Formula & Theory & Result \\
\hline
Al for Si in plane 1 (site 2, with 1 Ti, 2 Ge and 2 Si as neighbours) at a contact of amorphous Ti0.33(Si,Ge)0.67 on Si0.5Ge0.5, sample 2 & HSE06 with spin–orbit coupling & dopant segregation energy referenced to the bulk -0.537 eV; shift in the Schottky barrier for electrons 0.113 eV \\
substitutional C on Si site 1 (2 Ti and 3 Si neighbours) in plane 1 of the a-Ti$_{0.50}$Si$_{0.50}$/Si contact (wide sample 1) & r2SCAN (VASP, unrelaxed) & dopant segregation energy referenced to the bulk -0.707 eV; shift in the Schottky barrier for electrons 0.0268 eV \\
B_Si at the a-Ti$_{0.50}$Si$_{0.50}$/Si contact (plane 5, site 1, 4 Si neighbours, sample 23) & PET-MAD (a learned potential, unrelaxed) & dopant segregation energy referenced to the bulk -0.0193 eV \\
substitutional S on Si site 7 (5 Ti and 2 Si neighbours) in plane 1 of the a-Ti$_{0.50}$Si$_{0.50}$/Si contact (wide sample 3) & r2SCAN (VASP, unrelaxed) & dopant segregation energy referenced to the bulk -2.03 eV; shift in the Schottky barrier for electrons -0.0314 eV \\
In-on-Si substitution with 6 Ti and 2 Si neighbours in the film of the a-Ti$_{0.50}$Si$_{0.50}$-on-Si contact (site 4, sample 15) & HSE06 with spin–orbit coupling & dopant segregation energy referenced to the bulk -1.75 eV; shift in the Schottky barrier for electrons -0.210 eV \\
Sn-on-Si substitution with 8 Ti and 1 Si neighbours in the film of the a-Ti$_{0.62}$Si$_{0.38}$-on-Si contact (site 12, sample 1) & r2SCAN (VASP, relaxed, spin orbit: False) & dopant segregation energy referenced to the bulk 0.99 eV; shift in the Schottky barrier for electrons -0.0157 eV; volume increase due to the dopant 6.11 Å3 \\
S for Ge in plane 2 (site 4, with 1 Ti and 4 Ge as neighbours) at a contact of amorphous Ti0.50Ge0.50 on Ge, sample 1 & PET-MAD (a learned potential, unrelaxed) & dopant segregation energy referenced to the bulk -1.12 eV \\
Ga-on-Si substitution with 5 Ti and 3 Si neighbours in the film of the a-Ti$_{0.50}$Si$_{0.50}$-on-Si contact (site 5, sample 1) & PET-MAD (a learned potential, unrelaxed) & dopant segregation energy referenced to the bulk 0.0828 eV \\
P_Si defect coordinated to 1 Ge and 3 Si at site 1 in plane 2 of Si$_{0.5}$Ge$_{0.5}$/a-Ti$_{0.50}$(Si,Ge)0.50 junction sample 1 & r2SCAN (VASP, relaxed) & dopant segregation energy referenced to the bulk -0.594 eV; shift in the Schottky barrier for electrons -0.245 eV; volume increase due to the dopant 0.910 Å3 \\
Sb impurity occupying Si site 2 in atomic plane 1 of an amorphous Ti$_{0.33}$(Si,Ge)0.67 contact to Si$_{0.5}$Ge$_{0.5}$ (sample 4, neighbouring atoms: 2 Ti, 2 Ge and 2 Si) & HSE06 with spin–orbit coupling & dopant segregation energy referenced to the bulk -0.685 eV; shift in the Schottky barrier for electrons -0.131 eV \\
Sb-on-Si substitution with 7 Ti and 1 Si neighbours in the film of the a-Ti$_{0.50}$Si$_{0.50}$-on-Si contact (site 5, sample 9) & r2SCAN (VASP, relaxed) & dopant segregation energy referenced to the bulk -0.546 eV; shift in the Schottky barrier for electrons -0.0399 eV; volume increase due to the dopant 3.96 Å3 \\
Sb_Si at the a-Ni$_{0.50}$Si$_{0.50}$/Si contact (plane 4, site 1, 4 Si neighbours, sample 1) & HSE06 with spin–orbit coupling & dopant segregation energy referenced to the bulk -0.434 eV; shift in the Schottky barrier for electrons -0.861 eV \\
tin impurity occupying germanium site 8 in plane 5, surrounded by 1 Ge and 3 Si, at an amorphous Ti$_{0.50}$(Si,Ge)0.50 contact on Si$_{0.5}$Ge$_{0.5}$ (wide sample 2) & PET-MAD (a learned potential, unrelaxed) & dopant segregation energy referenced to the bulk -0.0253 eV \\
P-on-Si substitution with 8 Ti and 1 Si neighbours in the film of the a-Ti$_{0.50}$Si$_{0.50}$-on-Si contact (site 11, sample 14) & PET-MAD (a learned potential, unrelaxed) & dopant segregation energy referenced to the bulk -0.701 eV \\
a-Ti$_{0.50}$(Si,Ge)0.50/Si$_{0.5}$Ge$_{0.5}$ (contact sample 22, dopant: As on Ge, plane 5, site 3, NN: 2 Ge, 2 Si) & HSE06 with spin–orbit coupling & dopant segregation energy referenced to the bulk -0.437 eV; shift in the Schottky barrier for electrons -0.857 eV \\
In impurity occupying Si site 2 in atomic plane 1 of an amorphous Ti$_{0.33}$(Si,Ge)0.67 contact to Si$_{0.5}$Ge$_{0.5}$ (sample 2, neighbouring atoms: 1 Ti, 2 Ge and 2 Si) & r2SCAN (VASP, relaxed) & dopant segregation energy referenced to the bulk -0.601 eV; shift in the Schottky barrier for electrons 0.0665 eV; volume increase due to the dopant 7.65 Å3 \\
sulfur impurity occupying germanium site 7 in plane 3, surrounded by 2 Ge and 2 Si, at an amorphous Ti$_{0.50}$(Si,Ge)0.50 contact on Si$_{0.5}$Ge$_{0.5}$ (wide sample 1) & PET-MAD (a learned potential, unrelaxed) & dopant segregation energy referenced to the bulk -0.714 eV \\
C_Ge at the a-Ni$_{0.50}$Ge$_{0.50}$/Ge contact (plane 1, site 2, 4 Ge neighbours, sample 1) & PET-MAD (a learned potential, unrelaxed) & dopant segregation energy referenced to the bulk -0.0672 eV \\
B for Ge in plane 1 (site 6, with 1 Ti, 1 Ge and 2 Si as neighbours) at a contact of amorphous Ti0.50(Si,Ge)0.50 on Si0.5Ge0.5, wide sample 6 & PET-MAD (a learned potential, unrelaxed) & dopant segregation energy referenced to the bulk 0.432 eV \\
gallium impurity occupying germanium site 5 in plane 2, surrounded by 3 Ge and 1 Si, at an amorphous Ti$_{0.50}$(Si,Ge)0.50 contact on Si$_{0.5}$Ge$_{0.5}$ (wide sample 9) & r2SCAN (VASP, relaxed, force limit: 0.01) & dopant segregation energy referenced to the bulk -0.426 eV; shift in the Schottky barrier for electrons 0.107 eV; volume increase due to the dopant -0.839 Å3 \\
substitutional phosphorus impurity at the amorphous-Ni$_{0.50}$Si$_{0.50}$-on-Si contact (sample 2, atomic plane 2, Si site 4, first shell of 1 Ni and 4 Si) & HSE06 with spin–orbit coupling & dopant segregation energy referenced to the bulk -0.779 eV; shift in the Schottky barrier for electrons -0.322 eV \\
selenium dopant at void site 1, surrounded by 1 Ti and 7 Si atoms, in an amorphous Ti$_{0.50}$Si$_{0.50}$ contact layer on silicon (wide sample 6) & HSE06 with spin–orbit coupling & dopant segregation energy referenced to the bulk -1.74 eV; shift in the Schottky barrier for electrons -0.0996 eV \\
B in a void of the film (site 1, with 2 Pt as neighbours) at a contact of amorphous Pt0.50Si0.50 on Si, sample 3 & r2SCAN (VASP, relaxed) & dopant segregation energy referenced to the bulk 0.269 eV; shift in the Schottky barrier for electrons -0.0216 eV; volume increase due to the dopant 5.87 Å3 \\
selenium substituted for silicon at site 1 (next to 3 Ge and 1 Si) in atomic plane 2 of wide sample 1 of an amorphous Ti$_{0.50}$(Si,Ge)0.50 contact on Si$_{0.5}$Ge$_{0.5}$ & r2SCAN (VASP, relaxed) & dopant segregation energy referenced to the bulk -1.55 eV; shift in the Schottky barrier for electrons -0.328 eV; volume increase due to the dopant 2.60 Å3 \\